{"formula": "interstitial C at the (8 -9 1 12)/(3 2 -5 -18) asymmetric grain boundary (64°) of hcp Ru", "case": "rank 21 among 106 sites, lowest MLIP energy first, solute density 0.8 nm⁻²", "xc": "GGA-PBEsol", "remark": "not checked against measurements", "solute energy relative to that at its most favourable site in bulk Ru (negative values indicate a segregation tendency) [eV]": -1.00}